Computed values

According to RPBE, 3-atom Zn cluster on the Co(0001) surface (energetically best mounded or standing shape) has a shortest intracluster Zn–Zn distance of 2.57 angstrom, a nearest-neighbor distance to a surface Co atom of 2.52 angstrom, a Bader net charge on the supported cluster (positive = electron-deficient) of 0.28 e, a net spin magnetisation of the cluster by Hirshfeld partitioning of 0.0 μ_B and a cluster adhesion energy referenced to the unrelaxed gas-phase cluster in its supported shape (positive means bound) of 1.53 eV.

At the r2SCAN+rVV10 level, a 6-atom Zn cluster on the bare, p(2×2)-reconstructed Ge(100) surface with buckled dimers (energetically best mounded or standing shape) (remark: may include a change of the surface itself; an atom lies within the surface) shows a shortest intracluster Zn–Zn distance of 2.44 angstrom, a nearest-neighbor distance to a surface Ge atom of 2.43 angstrom, a Bader net charge on the supported cluster (positive = electron-deficient) of 1.43 e, a net spin magnetisation of the cluster by Hirshfeld partitioning of 0.0 μ_B and a cluster adhesion energy referenced to the unrelaxed gas-phase cluster in its supported shape (positive means bound) of 7.01 eV.

At the r2SCAN+rVV10 level, 2-atom Zn cluster on the Mo(110) surface (energetically best mounded or standing shape) shows a shortest intracluster Zn–Zn distance of 2.46 angstrom, a nearest-neighbor distance to a surface Mo atom of 2.58 angstrom, a Bader net charge on the supported cluster (positive = electron-deficient) of -0.01 e, a net spin magnetisation of the cluster by Hirshfeld partitioning of 0.0 μ_B and a cluster adhesion energy referenced to the unrelaxed gas-phase cluster in its supported shape (positive means bound) of 2.62 eV.

At the r2SCAN+rVV10 level, Zn_6/α-cristobalite SiO2(101), F coverage 4.9 per nm² (energetically best mounded or standing shape) shows a shortest intracluster Zn–Zn distance of 2.48 angstrom, a nearest-neighbor distance to a surface F atom of 3.21 angstrom, a Bader net charge on the supported cluster (positive = electron-deficient) of 0.13 e, a net spin magnetisation of the cluster by Hirshfeld partitioning of 0.0 μ_B and a cluster adhesion energy referenced to the unrelaxed gas-phase cluster in its supported shape (positive means bound) of 0.49 eV.

At the r2SCAN+rVV10 level, a cluster of 4 zinc atoms on hydroxylated monoclinic HfO2(-111) with terminal and bridging OH densities of 2.3 and 2.3 per nm² (most stable flat-lying geometry) shows a shortest intracluster Zn–Zn distance of 2.54 angstrom, a nearest-neighbor distance to a surface O atom of 2.10 angstrom, a Bader net charge on the supported cluster (positive = electron-deficient) of 0.34 e, a net spin magnetisation of the cluster by Hirshfeld partitioning of 0.0 μ_B and a cluster adhesion energy referenced to the unrelaxed gas-phase cluster in its supported shape (positive means bound) of 2.21 eV.

According to r2SCAN+rVV10, Zn_4 on Ru(0001) with every fcc hollow filled by H (most stable flat-lying geometry) has a shortest intracluster Zn–Zn distance of 2.54 angstrom, a nearest-neighbor distance to a surface H atom of 2.03 angstrom, a Bader net charge on the supported cluster (positive = electron-deficient) of 1.25 e, a net spin magnetisation of the cluster by Hirshfeld partitioning of 0.0 μ_B and a cluster adhesion energy referenced to the unrelaxed gas-phase cluster in its supported shape (positive means bound) of 4.48 eV.

At the r2SCAN+rVV10 level, 3-atom Zn cluster on the Ir(111) surface (most stable flat-lying geometry) shows a shortest intracluster Zn–Zn distance of 2.63 angstrom, a nearest-neighbor distance to a surface Ir atom of 2.56 angstrom, a Bader net charge on the supported cluster (positive = electron-deficient) of 1.05 e, a net spin magnetisation of the cluster by Hirshfeld partitioning of 0.0 μ_B and a cluster adhesion energy referenced to the unrelaxed gas-phase cluster in its supported shape (positive means bound) of 6.15 eV.

According to r2SCAN+rVV10, Zn_4 cluster on the clean NiAl(110) surface (most stable flat-lying geometry) has a shortest intracluster Zn–Zn distance of 2.46 angstrom, a nearest-neighbor distance to a surface Ni atom of 2.33 angstrom, a Bader net charge on the supported cluster (positive = electron-deficient) of -0.10 e, a net spin magnetisation of the cluster by Hirshfeld partitioning of 0.0 μ_B and a cluster adhesion energy referenced to the unrelaxed gas-phase cluster in its supported shape (positive means bound) of 5.84 eV.